As DB with one Al, one Ga and one In back bond near the Al2O3/As-terminated In0.5Ga0.5As(001) interface, 1.1 Å beneath the top (001) surface of In0.5Ga0.5As, As-terminated, in contact with Al2O3, interface 1; HSE06 (remark: one site in one model; one charge is only metastable; this method failed its lab check on Si and SiC); defect transition level (+1/0) above E_V of In0.5Ga0.5As: 0.56 eV; E_CBM(In0.5Ga0.5As) − ε(+1/0): -0.04 eV; ε(+1/0) − E_VBM, a-Al2O3: 4.63 eV; (+1/0) charge transition level below the CBM of amorphous Al2O3: 0.81 eV; defect transition level (0/-1) above E_V of In0.5Ga0.5As: 0.62 eV; E_CBM(In0.5Ga0.5As) − ε(0/-1): -0.10 eV